Task: estimate the r2SCAN result for S substituting for Si at the Σ5 (310)[001] symmetric tilt grain boundary in fluorite NiSi2 (substituting for Si 2.1 Å from the boundary plane, one solute atom per 0.92 nm²) (remark: not checked against measurements; the solute relaxes over 1 Å off that site).
Answer: bulk-to-segregation-site energy difference for the solute, substitutional in bulk NiSi2 as reference (negative = exothermic segregation) -0.59 eV